DFT results

Formula  Symmetry  Method  Result
Rb$_{2}$WO$_{4}$ (rubidium tungstate)  #12  DFT-HSE06  net magnetic moment μ 0.00 Bohr magnetons per atom
GaNb$_{3}$N$_{4}$  #221  r²SCAN, for the best-conducting or the mean polarisation  energy of the first plasmon for the polarisation of highest conductivity or averaged over polarisations 3.33 eV